r2SCAN run on InAlTeO6 (P-31c), calculated at 600 K finished: cutoff frequency for 50% of the phonon heat transport = 85 cm⁻¹, cutoff frequency for 90% of the phonon heat transport = 235 cm⁻¹
r2SCAN+U run on MnCr2F8 (I-42m), at 300 K finished: cutoff frequency for 50% of the phonon heat transport = 80 cm⁻¹, cutoff frequency for 90% of the phonon heat transport = 236 cm⁻¹